DFT results

- rhombohedral C3Si2 [R3m], external pressure of 2 GPa: DFT-r2SCAN calculated energy band gap 0.00 eV
- W2CoPt [Pmmm], on the lattice of W2IrPt: DFT-PBEsol polycrystalline Poisson's ratio ν (Hill average) 0.303, v_L (polycrystal) 4.609 km/s, transverse wave speed c_T in a polycrystalline solid 2.452 km/s, Debye temperature from elastic wave velocities 331.4 K